DFT results

Al2Fe3Ge (P-3m1) was studied in PBEsol+DMFT, where its maximum dynamically screened moment of a d shell in the paramagnetic state equals 0.375 μB, its largest instantaneous d-shell magnetic moment equals 1.674 μB and its quasiparticle mass enhancement factor m*/mb equals 1.489.
Rh6TaHf (P4/mmm) was studied in hybrid DFT (HSE06), where its density of states within about 0.2 eV of the Fermi energy equals 0.408 states/eV per atom.